Calculated properties

According to r²SCAN, BaBe<sub>2</sub>(BO<sub>3</sub>)<sub>2</sub> (Fddd) (at 600 K) has a cutoff frequency for 50% of the phonon heat transport in 100 nm grains of 116 cm-1 and a cutoff frequency for 90% of the phonon heat transport in 100 nm grains of 644 cm-1. At the r²SCAN level, the barium tungsten oxide Ba<sub>3</sub>WO<sub>6</sub> (R-3) shows an average on-site force constant of Ba of 109 N/m, an average on-site force constant of W of 534 N/m and an average on-site force constant of O of 163 N/m. According to r²SCAN + SOC, conduction-band electrons in scheelite-type KReO<sub>4</sub> has a (S²σ/τ)_max at T = 300 K of 5.9 ×10¹⁰ W/(m K² s), a (S²σ/τ)_max at T = 600 K of 11 ×10¹⁰ W/(m K² s) and a (S²σ/τ)_max at T = 900 K of 12 ×10¹⁰ W/(m K² s). At the r²SCAN+rVV10 level, the sodium lanthanum cerium sulfide Na<sub>4</sub>La<sub>3</sub>CeS<sub>8</sub> (R-3m) shows a one-dimensional rms displacement of Na atoms at 298 K of 0.140 angstrom, a one-dimensional rms displacement of La atoms at 298 K of 0.092 angstrom, a one-dimensional rms displacement of Ce atoms at 298 K of 0.091 angstrom and a one-dimensional rms displacement of S atoms at 298 K of 0.099 angstrom. At the r²SCAN + SOC level, conduction-band electrons in intermetallic Sr<sub>3</sub>Bi<sub>2</sub> (R-3) (remark: The undoped crystal's own electrons and holes change the coefficient by 10 μV/K or more up to 10¹⁸ per cm³ at 300 K, up to 10¹⁹ at 600 K and up to 10²⁰ at 900 K, and the second set's often at heavier doping and lower temperature too. Those values, of which some even have their sign reversed, hang on the gap, and on giving electrons and holes the same relaxation time. r2SCAN usually makes a gap too narrow. HSE06 gives these bands a gap of 0.25 eV) shows a (S²σ/τ)_max at T = 300 K of 4.0 ×10¹⁰ W/(m K² s), a (S²σ/τ)_max at T = 600 K of 7.3 ×10¹⁰ W/(m K² s) and a (S²σ/τ)_max at T = 900 K of 10 ×10¹⁰ W/(m K² s). At the r²SCAN+rVV10 and r²SCAN level, CdS (P63mc) shows a Frohlich constant for electrons of 0.528, an electron polaron binding energy E<sub>p</sub> of 20 meV, a polaron mass for electrons of 0.17 m0, a hole polaron coupling constant (Froehlich alpha) of 1.27, a stabilisation energy of the hole polaron of 48 meV and a m<sub>pol</sub> (holes) of 1.4 m0. At the r²SCAN + SOC level, holes in Ba2ZnWO6 (Fm-3m) shows a (S²σ/τ)_max at T = 300 K of 53 ×10¹⁰ W/(m K² s), a (S²σ/τ)_max at T = 600 K of 87 ×10¹⁰ W/(m K² s) and a (S²σ/τ)_max at T = 900 K of 100 ×10¹⁰ W/(m K² s). At the r²SCAN level, C14 Laves phase DyMg<sub>2</sub> (P6<sub>3</sub>/mmc) shows a root-mean-square Fermi velocity of 0.35 ×10⁶ m/s, an Allen–Dynes logarithmically averaged phonon energy of 10 meV, a root-mean-square phonon energy ħω_2 weighted by electron–phonon coupling of 15 meV, a λ⟨ω²⟩ of 97 meV², a median phonon energy weighted by α²F(ω)/ω of 8.4 meV and a high-energy cut-off of the phonon spectrum of 41 meV. According to r²SCAN, the magnesium rhodium boride MgRhB (P6<sub>2</sub>22) has a Δ<sub>SC</sub> of 0.42 meV, a spread in the pairing gap Δ of 41 %, a London penetration depth λ<sub>L</sub> of 120 nm, a SC coherence length (ξ) of 95 nm, a γ (with electron-phonon mass enhancement) of 2.5 mJ/(K² mol of formula units) and a DOS at E<sub>F</sub> summed over both spin channels of 0.23 per eV per atom. According to r²SCAN + SOC, the cadmium arsenide CdAs<sub>2</sub> (I4<sub>1</sub>22) (remark: The undoped crystal's own electrons and holes change the coefficient by 10 μV/K or more up to 10¹⁸ per cm³ at 600 K and up to 10¹⁹ at 900 K, and the second set's often at heavier doping and lower temperature too. Those values, of which some even have their sign reversed, hang on the gap, and on giving electrons and holes the same relaxation time. r2SCAN usually makes a gap too narrow. HSE06 gives these bands a gap of 0.93 eV) has an intrinsic Seebeck coefficient at 300 K with DOS scattering of -637 uV/K, an intrinsic Seebeck coefficient at 600 K with DOS scattering of -506 uV/K and an intrinsic Seebeck coefficient at 900 K with DOS scattering of -377 uV/K. At the r²SCAN level, RuPS (P2<sub>1</sub>/c) shows a volume of 15.0 Å^3/atom. According to r²SCAN, monoclinic BaZnV₂O₇ (P2₁/c, monoclinic) has a vib. free energy (50 K) of 68 meV per atom, a vib. free energy (100 K) of 66 meV per atom, a vib. free energy (200 K) of 53 meV per atom, a vib. free energy (298 K) of 34 meV per atom, a vib. free energy (600 K) of -63 meV per atom and a vib. free energy (1000 K) of -245 meV per atom. At the HSE06 + SOC level, electrons in Cu2O (Imma) shows a (S²σ/τ)_max at T = 300 K of 2.1 ×10¹⁰ W/(m K² s), a (S²σ/τ)_max at T = 600 K of 5.7 ×10¹⁰ W/(m K² s) and a (S²σ/τ)_max at T = 900 K of 12 ×10¹⁰ W/(m K² s). According to r²SCAN+rVV10, the yttrium manganese telluride YMnTe<sub>3</sub> (P2<sub>1</sub>/m) (at 300 K) has a frequency below which phonons contribute 50% of κ<sub>L</sub> of 35 cm-1 and a frequency below which phonons contribute 90% of κ<sub>L</sub> of 89 cm-1. At the r²SCAN+rVV10 and r²SCAN level, Ba5As2O2 (Ima2) shows a C<sub>11</sub> of 62.4 GPa, a C<sub>12</sub> of 37.2 GPa, a C<sub>13</sub> of 31.1 GPa, a C<sub>22</sub> of 60.8 GPa, a C<sub>23</sub> of 32.0 GPa and a C<sub>33</sub> of 64.0 GPa. According to r²SCAN + SOC, conduction-band electrons in Na<sub>2</sub>SiO<sub>2</sub>(OH)<sub>2</sub>·4H<sub>2</sub>O (P-1) has a (S²σ/τ)_max at T = 300 K of 3.0 ×10¹⁰ W/(m K² s), a (S²σ/τ)_max at T = 600 K of 8.3 ×10¹⁰ W/(m K² s) and a (S²σ/τ)_max at T = 900 K of 15 ×10¹⁰ W/(m K² s). At the r²SCAN level, the calcium rhodium boride CaRh<sub>2</sub>B<sub>2</sub> (Fddd) shows a high-energy cut-off of the phonon spectrum of 99 meV. According to r²SCAN+rVV10, beta-GaSe (P63/mmc) (at 300 K) has a frequency below which phonons contribute 50% of κ<sub>L</sub> of 51 cm-1 and a frequency below which phonons contribute 90% of κ<sub>L</sub> of 102 cm-1. At the r²SCAN level, the cerium rhodium arsenide CeRhAs (Pnma) (remark: may be too low, without LO-TO splitting) shows a highest lattice vibrational frequency of 256 cm-1. At the r²SCAN level, Mg<sub>3</sub>PdO<sub>2</sub>(BO<sub>3</sub>)<sub>2</sub> (C2/m) (at 600 K) shows a frequency below which phonons contribute 50% of κ<sub>L</sub> of 124 cm-1 and a frequency below which phonons contribute 90% of κ<sub>L</sub> of 272 cm-1. At the r²SCAN level, the copper manganese selenide Cu<sub>3</sub>MnSe<sub>4</sub> (I-42m) (at 300 K) (remark: metallic, and in good metals electrons carry most of the heat; the lattice part leaves out scattering by electrons, so may be too high) shows a lattice thermal conductivity (k<sub>L</sub>) of 3.9 W m-1 K-1, a lattice thermal conductivity without isotope scattering of 4.0 W m-1 K-1, a κ<sub>lat</sub> (grain size 100 nm) of 2.3 W m-1 K-1, a thermal diffusivity α (lattice only) of 2.1 mm²/s, an isochoric heat capacity Cv of 1.88 MJ/(m³ K) and a heat-capacity-weighted anharmonic linewidth (% of frequency) of 3.1. According to r²SCAN, the calcium silver zinc fluoride CaAg<sub>2</sub>ZnF<sub>8</sub> (P-1) (at 300 K) has a lattice thermal conductivity (k<sub>L</sub>) of 1.6 W m-1 K-1, a lattice thermal conductivity without isotope scattering of 1.6 W m-1 K-1, a κ<sub>lat</sub> (grain size 100 nm) of 1.6 W m-1 K-1, a thermal diffusivity α (lattice only) of 0.64 mm²/s, an isochoric heat capacity Cv of 2.57 MJ/(m³ K) and a heat-capacity-weighted anharmonic linewidth (% of frequency) of 7.2. According to HSE06 + SOC, electrons in GeSe2 (Ibam) has a maximum power factor divided by relaxation time at 600 K with a Seebeck coefficient magnitude of at least 100 μV/K of 7.6 ×10¹⁰ W/(m K² s) and a maximum power factor divided by relaxation time at 900 K with a Seebeck coefficient magnitude of at least 100 μV/K of 15 ×10¹⁰ W/(m K² s). At the r²SCAN level, Ba2SrV2O8 (R3m) shows a distance to the convex hull of 9 meV per atom, a cohesive energy (E<sub>coh</sub>) of 6.05 eV per atom and a density ρ of 4.96 g/cc.